Computed values

Ag2CdSnS2Se2 (space group Fmm2) | HSE06 | formation energy -0.44 eV per atom
YZr₂Rh₃ (space group P4/mmm) | SCAN | formation energy -0.92 eV per atom
ZrTiSe₂Te₂ (space group P3m1) | LDA | formation energy -1.02 eV per atom
MgYRhCu (space group F-43m) | LAK | formation energy -0.42 eV per atom